Simulation summary

HSE06 run on In2HfBr2I4 (C2/m), (100)-plane biaxial strain: +1.5% finished: volume = 40.9 Å3/atom
r²SCAN run on Sr2Sc2O5 (P4/mmm), (100)-plane biaxial strain: -2.25% finished: volume = 14.1 Å3/atom
HSE06 run on Pd6SbTe2 (I4mm), under 7.5 GPa finished: volume = 17.9 Å3/atom
r²SCAN run on SbGaO3 (Cm) finished: volume = 13.1 Å3/atom
GGA-PBEsol run on TlAuS2 (Cmcm) (remark: doubtful: it relaxed to a cell whose proportions differ from the given one's by over 8%) finished: volume = 27.2 Å3/atom
HSE06 run on Al5BNP3As2 (Pm), (100)-plane biaxial strain: +1% finished: volume = 17.8 Å3/atom
r²SCAN run on Pb2SnTi3O9 (Cmmm) finished: volume = 12.2 Å3/atom
GGA-PBEsol run on Ti5Ni4Pt (P4/mmm) finished: volume = 13.5 Å3/atom